DFT results

rhombohedral ordered PbGe0.5Sn0.5 (space group R3m) was studied in SCAN (remark: doubtful: it includes the strain energy of another functional's geometry), where its E_form equals 0.1 eV atom⁻¹.
monoclinic ordered Ta0.5Nb0.5As0.5P0.5 (space group Cm) was studied in LDA (remark: doubtful: it includes the strain energy of another functional's geometry), where its E_form equals -0.9 eV atom⁻¹.
orthorhombic ordered Sn0.5Si0.5O2 (space group Cmmm) was studied in WC, where its E_form equals -2.1 eV atom⁻¹.
Within r2SCAN, trigonal Al4N3P (space group P3m1) (remark: doubtful: it includes the strain energy of another functional's geometry) is found to have an E_form of -0.8 eV atom⁻¹.
Li2PbTiO4 (space group I-4m2) was studied in PBE, where its E_form equals -2.0 eV atom⁻¹.
orthorhombic Sn2SbVO6 (space group Amm2) was studied in PBE (remark: doubtful: it includes the strain energy of another functional's geometry), where its E_form equals -1.5 eV atom⁻¹.
Within PBEsol, trigonal HfCe2O6 (space group P-3m1) is found to have an E_form of -3.5 eV atom⁻¹.
Within PBEsol, tetragonal Co6TiCdC2 (space group P4/mmm) is found to have an E_form of -0.1 eV atom⁻¹.